(100)-oriented orthorhombic perovskite NaOsO3 surface, 8.0 Å thick film / r2SCAN+rVV10 / density of states within about 0.4 eV of the Fermi energy: 0.573 states/eV per atom
Sc2CF2 (R-3m, No. 166), nanosheet, 2-layer stack / r2SCAN+D3(BJ) / E_vac − E_VBM: 5.05 eV
palmierite-type barium orthovanadate, Mg_V center, substituted fraction x = 1/4 / r2SCAN+rVV10 / total magnetic moment per cell: 3 μ_B / maximum spin magnetic moment on a single atom: 0.811 μ_B
Sr5Bi2O2 (P4/mmm, No. 123), Na_Sr center (14-fold site), substituted fraction x = 1/20 / r²SCAN / energy of substitution: 2.19 eV
LaNi2O4 (C2/c, No. 15), Ba_La center, substituted fraction x = 1/4 / GGA-PBEsol (remark: doubtful: the cell isn't fully relaxed) / energy of substitution: 2.90 eV
Ba3CaFe2O9 (P-3m1), Al substituting for Fe, 1 in 4 / GGA-PBEsol / energy of substitution: -1.68 eV
RuCu (P-6m2), (11-20) surface, 5.2 Å film / MACE-MPA-0 (machine-learned potential) / surface energy per unit area: 1.96 J m-2
(010)-oriented marcasite-type osmium ditelluride surface, 6.4 Å thick film / r2SCAN+rVV10 / calculated direct band gap: 0.215 eV